Within WC, an ultrathin sheet of MnPtSe3S is found to have a magnetization M of 0.50 μB/atom.

When Fe2B (I4/mcm) is measured, the saturation moment per atom is 1.27 μB (extrapolated to 0 K). tetragonal Fe2B was studied in DFT-LDA, where its magnetization M equals 0.94 μB/atom.

Within vdW-DF-C09, the (100) surface of LaCoSi in P4/nmm (4.1 Å film) is found to have a magnetization M of 0.00 μB/atom.

Within DFT-LDA, Mn3Pd3SiGe2 in P-62m is found to have a magnetization M of 1.02 μB/atom.

Within vdW-DF-C09, RhCo in R-3m, No. 166 is found to have a magnetization M of 1.08 μB/atom.

PtNi2 in P-3m1, No. 164 was studied in DFT (PBE), where its magnetization M equals 0.57 μB/atom.

An ultrathin sheet of tetragonal FeTe in P4/nmm, No. 129 (number of layers: 1) was studied in rev-vdW-DF2, where its magnetization M equals 0.93 μB/atom.

Nb2Co2NiPtSi4 in C222 was studied in DFT (PBEsol), where its magnetization M equals 0.05 μB/atom.

VMn2Si in Fm-3m was studied in DFT (PBEsol), where its magnetization M equals 0.19 μB/atom.

Within LDA+U, an ultrathin sheet of O1-CoO2 (2-layer) is found to have a magnetization M of 0.33 μB/atom.

CrF2 in P21/c was studied in RPBE, where its magnetization M equals 1.33 μB/atom.

A (110) slab of Heusler TiFe2Sn (t_film = 6.3 Å) was studied in DFT-LDA, where its magnetization M equals 0.36 μB/atom.